Simulation summary

Q: What does HSE06-D3//r2SCAN+rVV10 give for pyridine adsorbed on hydroxylated monoclinic ZrO2(-111), with 4.5 bridging OH per nm² (coverage 0.75 per nm², intact) (remark: not checked against measurements)?
A: The energy of adsorption, negative when adsorption is favorable is -1.27 eV.